Tersoff (force field) run on hexagonal-diamond Ge, initial structure: lonsdaleite finished: single-crystal elastic constant C44 = 53.63 GPa, ΔE (vs. P63/mmc phase) = 0.00 meV atom⁻¹, Poisson's ratio (Hill) = 0.195, empirical-model Hv = 8.771 GPa, longitudinal wave velocity of the polycrystalline aggregate = 5.362 km s⁻¹, v_t (polycrystal) = 3.301 km s⁻¹; vs measured: Ge (Fd-3m): Poisson's ratio = 0.28, Vickers hardness = 7.5 GPa (single crystal, 300 K), longitudinal speed of sound = 5400 m/s (low frequency), transverse speed of sound = 3.26 km/s